Simulation summary

* amorphous In-Ga-Zn-O (In:Ga:Zn = 3:2:1), O atom (bonded to 3 In and 1 Ga; 2.79 Å from the defect) at an O vacancy holding one H (charge +1; as H on metal; the missing O was bonded to 2 In and 1 Ga; nearest metals In at 1.9 Å, In at 2.1 Å, Ga at 2.7 Å, Ga at 3.1 Å and Ga at 3.4 Å): HSE06 on r2SCAN geometries (remark: such values missed their lab check; a learned potential made the glass) C_Q(¹⁷O) -1.54 MHz
* amorphous In-Ga-Zn-O (In:Ga:Zn = 2:1:3), O atom (bonded to 1 In and 2 Zn; 3.28 Å from the defect) at an O vacancy (charge 0; the missing O was bonded to 1 Ga and 3 Zn; nearest metals Ga at 1.6 Å, Zn at 1.7 Å, Zn at 1.9 Å, Zn at 2.4 Å and Zn at 3.4 Å): LAK on r2SCAN geometries (remark: such values missed their lab check; a learned potential made the glass) C_Q(¹⁷O) 5.51 MHz
* a-InGaZnO4 model prepared by cooling at 3 K/ps, O atom (neighbours Ga at 1.83 Å (which has 4 O), Ga at 1.84 Å (4 O), In at 2.33 Å (4 O); 3.62 Å from the defect) at an O vacancy (charge 0; the missing O was bonded to 1 In, 1 Ga and 1 Zn; nearest metals Zn at 1.5 Å, In at 1.6 Å, Ga at 2.6 Å, Ga at 3.3 Å and In at 3.7 Å): HSE06 on r2SCAN geometries (remark: such values missed their lab check; a learned potential made the glass) C_Q(¹⁷O) 5.51 MHz, electric-field-gradient (EFG) asymmetry η 0.62
* amorphous In-Ga mixed oxide with a molar In-to-Ga ratio of 1:1, O atom (bonded to 3 In; 3.00 Å from the defect) at an O vacancy holding one H (charge -1; as H on metal; the missing O was bonded to 2 In and 2 Ga; nearest metals Ga at 2.3 Å, In at 2.3 Å, Ga at 2.5 Å, In at 2.7 Å and Ga at 2.8 Å): HSE06 on r2SCAN geometries (remark: such values missed their lab check; a learned potential made the glass; it may ionize in a larger cell; metals trap two of the electrons, and in HSE06 such forms are almost never as stable as charge +1) C_Q(¹⁷O) 4.38 MHz
* amorphous Ga2O3 (a-Ga2O3), O atom (bonded to 3 Ga; 3.42 Å from the defect) at an O vacancy with one H 2.5 Å away (charge -1; as H on metal; the missing O was bonded to 3 Ga; the metals nearest to the vacant site are Ga at 1.1 Å, Ga at 1.6 Å, Ga at 2.5 Å, Ga at 3.1 Å and Ga at 3.4 Å): LAK on r2SCAN geometries (remark: such values missed their lab check; a learned potential made the glass; metals trap two of the electrons) C_Q(¹⁷O) 5.63 MHz
* amorphous In2O3 (a-In2O3), O atom (bonded to 3 In; 2.54 Å from the defect) at an O vacancy holding one H (charge -1; as H on metal; the missing O was bonded to 4 In; nearest metals In at 1.9 Å, In at 2.2 Å, In at 2.4 Å, In at 2.4 Å and In at 3.4 Å): HSE06 on r2SCAN geometries (remark: such values missed their lab check; a learned potential made the glass; it may ionize in a larger cell; metals trap two of the electrons, and in HSE06 such forms are almost never as stable as charge +1; includes a lasting rearrangement of the glass) C_Q(¹⁷O) 5.46 MHz
* amorphous Ga-Zn mixed oxide with a molar Ga-to-Zn ratio of 5:1, O atom (bonded to 2 Ga and 1 Zn at 1.80 to 1.99 Å), quenched sample no. 3, free of defects: r2SCAN with semicore states (remark: such values missed their lab check; a learned potential made the glass) C_Q(¹⁷O) 4.97 MHz
* amorphous In-Ga-Zn-O (In:Ga:Zn = 1:4:1), O atom (bonded to 1 In, 2 Ga and 1 Zn at 1.98 to 2.22 Å), quenched sample no. 4, free of defects: r2SCAN with semicore states (remark: such values missed their lab check; a learned potential made the glass) C_Q(¹⁷O) 3.29 MHz
* amorphous In-Ga-Zn-O (In:Ga:Zn = 10:1:1), O atom (bonded to 3 In; 2.68 Å from the defect) at an O vacancy holding one H (charge -1; as H on metal; the missing O was bonded to 3 In; nearest metals In at 1.8 Å, In at 2.2 Å, In at 2.2 Å, In at 2.9 Å and In at 3.6 Å): HSE06 on r2SCAN geometries (remark: such values missed their lab check; a learned potential made the glass; it may ionize in a larger cell; metals trap two of the electrons, and in HSE06 such forms are almost never as stable as charge +1) C_Q(¹⁷O) -2.93 MHz
* amorphous In-Ga mixed oxide with a molar In-to-Ga ratio of 1:2, O atom (bonded to 2 In and 1 Ga; 3.01 Å from the defect) at an O vacancy (charge +2; the missing O was bonded to 2 In and 1 Ga; nearest metals In at 2.2 Å, In at 2.3 Å, Ga at 2.8 Å, Ga at 3.3 Å and Ga at 3.5 Å): LAK on r2SCAN geometries (remark: such values missed their lab check; a learned potential made the glass; includes a lasting rearrangement of the glass) C_Q(¹⁷O) 3.68 MHz
* amorphous In-Ga-Zn-O (In:Ga:Zn = 3:1:2), O atom (bonded to 2 In and 1 Ga; to 1 In, 1 Ga and 1 Zn without the defect; 3.27 Å from the defect) at interstitial H (charge -1; as a hydroxyl; nearest metals Ga at 2.3 Å, In at 2.6 Å, In at 2.8 Å, In at 2.8 Å and Ga at 3.0 Å): HSE06 on r2SCAN geometries (remark: such values missed their lab check; a learned potential made the glass; it may ionize in a larger cell; metals trap two of the electrons, and in HSE06 such forms are almost never as stable as charge +1) C_Q(¹⁷O) 5.58 MHz
* amorphous In-Zn mixed oxide with a molar In-to-Zn ratio of 1:5, O atom (bonded to 3 In and 1 Zn; 3.86 Å from the defect) at an O vacancy with one H 3.5 Å away (charge -1; as H on metal; the missing O was bonded to 1 In and 3 Zn; the metals nearest to the vacant site are In at 1.6 Å, Zn at 1.9 Å, Zn at 2.6 Å, Zn at 2.6 Å and Zn at 3.0 Å): LAK on r2SCAN geometries (remark: such values missed their lab check; a learned potential made the glass; metals trap two of the electrons, and in HSE06 such forms are almost never as stable as charge +1; includes a lasting rearrangement of the glass) C_Q(¹⁷O) 1.87 MHz
* amorphous In-Ga mixed oxide with a molar In-to-Ga ratio of 2:1, O atom (bonded to 4 In at 2.10 to 2.33 Å), quenched sample no. 3, free of defects: r2SCAN with semicore states (remark: such values missed their lab check; a learned potential made the glass) C_Q(¹⁷O) 2.74 MHz
* amorphous In-Ga-Zn-O (In:Ga:Zn = 5:1:3), O atom (bonded to 3 In and 1 Zn; 3.00 Å from the defect) at two interstitial H from a split H2 (charge 0; as one H on metal and a hydroxyl; the metals nearest to either H are Zn at 1.7 Å, Zn at 2.0 Å, In at 2.5 Å, In at 2.6 Å and In at 2.6 Å): HSE06 on r2SCAN geometries (remark: such values missed their lab check; a learned potential made the glass) C_Q(¹⁷O) 2.45 MHz
* amorphous In-Zn oxide (In:Zn = 1:3), O atom (bonded to 4 Zn at 1.93 to 2.01 Å), defect-free, quenched sample 5: r2SCAN with semicore states (remark: such values missed their lab check; a learned potential made the glass) C_Q(¹⁷O) -1.15 MHz
* amorphous In-Ga-Zn-O (In:Ga:Zn = 5:1:6), O atom (bonded to 1 In and 3 Zn; to 1 In and 2 Zn without the defect; 2.89 Å from the defect) at an O vacancy (charge +2; the missing O was bonded to 2 In and 2 Zn; nearest metals Zn at 2.1 Å, In at 2.2 Å, In at 2.3 Å, Zn at 2.4 Å and Zn at 3.2 Å): HSE06 on r2SCAN geometries (remark: such values missed their lab check; a learned potential made the glass) C_Q(¹⁷O) -2.95 MHz
* amorphous In-Ga mixed oxide with a molar In-to-Ga ratio of 1:5, O atom (bonded to 2 In and 2 Ga; 4.00 Å from the defect) at an O vacancy with two H 4.2 and 7.2 Å away (charge +2; as one H on metal and a hydroxyl; the missing O was bonded to 3 Ga; the metals nearest to the vacant site are Ga at 1.9 Å, Ga at 2.2 Å, Ga at 2.3 Å, Ga at 3.0 Å and Ga at 3.0 Å): LAK on r2SCAN geometries (remark: such values missed their lab check; a learned potential made the glass) C_Q(¹⁷O) -2.16 MHz
* amorphous In-Ga-Zn oxide (In:Ga:Zn = 1:2:1), O atom (bonded to 1 In and 2 Ga; 2.49 Å from the defect) at an O vacancy with one H 3.9 Å away (charge -1; as H on metal; the missing O was bonded to 1 In, 2 Ga and 1 Zn; the metals nearest to the vacant site are Ga at 1.8 Å, In at 2.0 Å, In at 2.2 Å, Zn at 2.5 Å and In at 3.2 Å): DFT (r2SCAN) (remark: such values missed their lab check; a learned potential made the glass; the structure isn't a minimum in HSE06; metals trap two of the electrons, and in HSE06 such forms are almost never as stable as charge +1) C_Q(¹⁷O) 5.15 MHz, electric-field-gradient (EFG) asymmetry η 0.54
* amorphous In-Zn mixed oxide with a molar In-to-Zn ratio of 1:2, O atom (bonded to 2 In and 1 Zn; 2.80 Å from the defect) at interstitial H (charge -1; as H on metal; nearest metals Zn at 1.6 Å, Zn at 1.7 Å, In at 2.8 Å, Zn at 2.8 Å and Zn at 3.3 Å): LAK on r2SCAN geometries (remark: such values missed their lab check; a learned potential made the glass; usually not the lowest form at this charge) C_Q(¹⁷O) 4.92 MHz
* amorphous In-Ga-Zn-O (In:Ga:Zn = 2:3:1), O atom (bonded to 2 In and 1 Zn; 3.06 Å from the defect) at an O vacancy holding one H (charge +1; as H on metal; the missing O was bonded to 3 In; nearest metals In at 2.0 Å, In at 2.1 Å, In at 2.4 Å, Ga at 3.1 Å and Zn at 3.3 Å): LAK on r2SCAN geometries (remark: such values missed their lab check; a learned potential made the glass) C_Q(¹⁷O) 5.31 MHz
* amorphous Ga-Zn mixed oxide with a molar Ga-to-Zn ratio of 1:1, O atom (bonded to 1 Ga and 2 Zn; 2.81 Å from the defect) at an O vacancy holding two H (charge +2; as one H on metal and a hydroxyl; the missing O was bonded to 1 Ga and 2 Zn; nearest metals Ga at 1.7 Å, Zn at 2.1 Å, Zn at 2.1 Å, Zn at 2.9 Å and Zn at 3.8 Å): DFT (r2SCAN) (remark: such values missed their lab check; a learned potential made the glass; the sign means little, as η is near 1) C_Q(¹⁷O) 4.65 MHz, electric-field-gradient (EFG) asymmetry η 0.92
* amorphous Ga-Zn mixed oxide with a molar Ga-to-Zn ratio of 1:2, O atom (bonded to 2 Ga and 1 Zn; to 2 Ga and 2 Zn without the defect; 2.55 Å from the defect) at interstitial H (charge +1; as a hydroxyl; nearest metals Ga at 2.5 Å, Zn at 2.6 Å, Zn at 2.7 Å, Ga at 2.8 Å and Zn at 3.0 Å): DFT (r2SCAN) (remark: such values missed their lab check; a learned potential made the glass; includes a lasting rearrangement of the glass) C_Q(¹⁷O) 3.54 MHz, electric-field-gradient (EFG) asymmetry η 0.36
* amorphous In-Ga-Zn-O (In:Ga:Zn = 3:1:1), O atom (bonded to 3 In and 1 Zn; 3.96 Å from the defect) at an O vacancy holding one H (charge -1; as H on metal; the missing O was bonded to 2 In and 1 Ga; nearest metals In at 2.0 Å, Ga at 2.2 Å, In at 2.3 Å, In at 3.4 Å and Ga at 3.6 Å): HSE06 on r2SCAN geometries (remark: such values missed their lab check; a learned potential made the glass; metals trap two of the electrons, and in HSE06 such forms are almost never as stable as charge +1; the sign means little, as η is near 1) C_Q(¹⁷O) 2.58 MHz
* amorphous In-Zn mixed oxide with a molar In-to-Zn ratio of 5:1, O atom (bonded to 4 In at 2.04 to 2.30 Å), quenched sample no. 6, free of defects: r2SCAN with semicore states (remark: such values missed their lab check; a learned potential made the glass) C_Q(¹⁷O) 2.64 MHz